First-principles data

Crystal  Space group  System  Method  Result
Ir$_5$Au  No. 65  +1% equibiaxial strain in (100)  r²SCAN  mean atomic volume 15.0 Å³/atom
Ni3Cu2Ga  Cmmm  +2% uniaxial strain along [001]  GGA-PBEsol  electronic density of states near the Fermi level (within about 0.2 eV) 0.585 states/eV per atom; E(ε) − E(0) 0.987 meV atom⁻¹; uniaxial stress (tension positive) 1.442 GPa
rhombohedral SnGeSc4Se8  #160  -  DFT-LDA  effective mass of electrons 0.96 m₀
inverse Heusler Mn$_2$CoSi  -  -  GGA-PBEsol  mean atomic volume 10.7 Å³/atom
Ta3Ru3AgAl  Pmm2  -  r²SCAN  Debye temperature from elastic wave velocities 329.2 K
fergusonite LuNbO4  C2/c  -  HISS  mean atomic volume 11.7 Å³/atom
WAlO$_4$  No. 12  +1.2% equibiaxial strain in (001)  HSE  distance from Al to its farthest first-shell neighbor 1.923 angstrom; out-of-plane strain ε$_⊥$ for the (001) orientation -1.139 %
LaY2RhPd2In3  Amm2  -  MACE-MPA-0 (machine-learned potential)  min. optical phonon freq. at Γ (imag. as negative) 68.31 cm⁻¹
In$_4$GaSb$_5$  No. 166  -  MACE-MPA-0 (machine-learned potential)  heat of formation 0.01 eV atom⁻¹
Ru$_3$CoPt$_2$Ni$_2$  No. 47  -  GGA-PBEsol  net magnetization 0.31 μB per atom
La$_2$W$_2$C$_3$  No. 12  -  GAM  heat of formation 0.40 eV atom⁻¹
CoPt$_2$Ni  No. 123  -  PET-OMat-S (machine-learned potential)  heat of formation -0.10 eV atom⁻¹